{"formula": "Li2ClBr(11-20) slab", "sg": "#156", "case": "thickness t = 8.0 Å", "xc": "PBE", "remark": "doubtful: it includes the strain energy of another functional's geometry", "surface energy [J/m^2]": 0.16}
{"formula": "orthorhombic NiGe(100) slab", "case": "thickness t = 13.5 Å", "xc": "r2SCAN", "average DOS within approximately ±0.2 eV of the Fermi level [states/eV per atom]": 0.457}
{"formula": "hawleyite (CdS)", "xc": "LDA", "G_H [GPa]": 18.29, "E_Hill [GPa]": 50.12, "elastic constant C11 [GPa]": 77.85, "elastic constant C12 [GPa]": 57.46, "elastic constant C44 [GPa]": 27.04, "experiment": "CdS (hexagonal, P63mc): shear modulus 15 GPa (polycrystal, 293 K), Young's modulus 42 GPa (polycrystal, 293 K)"}
{"formula": "In3Ga2P3As2", "sg": "R3m", "case": "(11-20) surface, 8.2 Å film", "xc": "HSEsol", "calculated bandgap energy [eV]": 1.75}